rhombohedral Bi3SbTe6 [R-3m], point defect Si_{i}, ordered alloy by DD-RSH-CAM → shortest Si–Te bond length, q = +4 2.49 Å, shortest Si–Te bond length, q = +2 2.84 Å